We ran HSE06 at r2SCAN's lattice on Si on Hf's site next to interstitial O in HfO2 in Pca21 (charge 0, C1 symmetry) (remark: the structure may be metastable in r2SCAN) and found that its length of the defect's O-O bond is 1.403 Å and its average distance between the defect Si atom and 2 neighboring O atoms is 1.754 Å.

When a Ga atom (neighbours O at 1.83, 1.89, 1.95 and 2.08 Å; H at 1.79 Å; nearest metal In at 3.06 Å; 1.79 Å from the defect) at an O vacancy holding one H (charge +1; as H on metal; the missing O was bonded to 1 In, 1 Ga and 1 Zn; nearest metals Ga at 1.8 Å, In at 2.1 Å, Zn at 2.3 Å, Ga at 3.1 Å and In at 3.7 Å) in a-InGaZnO (In:Ga:Zn = 3:2:1) is calculated with r²SCAN (remark: not checked against measurements; a learned potential made the glass; without the cell's charged background, about 0.2 eV higher per unit of positive charge; with the core hole its sign may differ), the Ga 1s XPS binding energy shift (initial-state approximation) referenced to the mean of all Ga sites in the defect-free film is 0.60 eV and the initial-state Ga 1s core-level binding energy shift relative to the same atom in the defect-free structure is 0.77 eV.

When Si-H bond oxidation by H2O2 together with F⁻ in water, with the Si(SiH3)2(OH)-H cluster representing silicon (3 further explicit waters, etchant at 1 mol/L, its parts already together, multistep oxidation) is calculated with PBE0-D3(BJ)/SMD//B3LYP-D4 (remark: this method missed its lab check; the change with temperature is unreliable), the log10(k_Eyring/s⁻¹) per bond at 80 °C with 1 mol/L pre-associated etchant is -0.3.

We ran rev-vdW-DF2 on CH2 adsorbed on Mo(110) with an Br precoverage of 6.2 nm⁻² (1.12 nm² cell) and found that its sum of net atomic Bader charges over the adsorbate is -0.75 e, its Δφ on adsorption is -0.04 eV and its wavenumber of the stiffest harmonic adsorbate mode is 2991 cm^-1.

We ran r2SCAN on HSE06 geometries on the Hf(Al)-Mg(Al) associate in aluminium nitride (charge +1, spin 1/2, about Cs symmetry, nucleus: Al with 4 N at 1.89 to 1.90 Å, 2.85 Å from the atom with the most spin) and found that its ²⁷Al CQ is 1.45 MHz and its site spin magnetisation (Voronoi-cell integration) is -0.005 electrons.

When the band of the rock of CH3 bonded to C (the 2nd highest in wavenumber of 3 such; 2 modes per cell) at the reacting site before the step O-SiH2(NHtBu)* + H2O → O-SiH2(OH)* + tBuNH2 (earlier: SiH2(NHtBu)2 binds at O-H and loses NHtBu as tBuNH2) on amorphous InGaZnO4 with 6.9 OH/nm² (1.2 nm² cell) is calculated with r2SCAN+rVV10 (remark: one small patch, and a learned potential made the glass), the contribution of the assigned motion to the band is 79 %.

We ran r2SCAN+rVV10 on the band of the Si-O stretch of O bonded to Si and Zn (mixed with the Zn-O stretch of O bonded to Si and Zn; one mode per cell) at the reacting site before the step Zn-O-H* + Hf(NMe2)4 → Zn-O-Hf(NMe2)3* + HNMe2 (earlier: ZnMe2 binds at O-H and loses Me as CH4, then H2O replaces the grafted group's Me with OH, releasing CH4) on α-cristobalite SiO2(101) slab bearing 4.9 single silanols (≡Si-OH) per square nanometer of surface (1.6 nm² cell) (remark: not checked against measurements) and found that its out-of-plane IR intensity per cell is 160 km/mol.

When the reaction CCC* → C2* + C* on Ru(10-15) precovered with 14.8 O per nm² (1.35 nm² cell) is calculated with RPBE//rev-vdW-DF2 (remark: the surface itself rearranges; the layer rearranges into a higher form than its reference, and a lower one may exist; the search may have missed a lower arrangement of the layer; only an estimate, as no saddle converged), the forward barrier Ea,fwd, referenced to the adsorbed reactant is 0.58 eV, the reverse Ea relative to isolated adsorbed products is 0.45 eV and the transition-state destabilization relative to the clean surface, both energies referenced to the gas (positive = less stable) is 2.95 eV.